1. an extra Zn atom in hydrogenated amorphous silicon, with 10% H, mean over cells' lowest sites: DFT (r2SCAN) (remark: not checked against measurements; a learned potential made the glass; charge or spin leaves the guest in some cells; a charge between them is left out, as it didn't stay on the guest) ε(2+/0) − E_v 0.14 eV
2. As1 Ga1, rhodium on the gallium site, net spin 2 μB at charge 0 and 3 μB at charge -1: DD-r2SCAN (remark: the spin is unsure) acceptor ionization energy (0/-) 0.68 eV, E_c − ε(0/-) 0.67 eV